DFT results

| Formula | Symmetry | Functional | Theoretical E_g [eV] |
|---|---|---|---|
| ordered Ba₀.₇₅Sr₀.₂₅ | Cmmm, no. 65 | HSE06 | 0.0 |
| CsMg₄PAs₂ | P4/mmm, no. 123 | DD-RSH-CAM | 2.2 |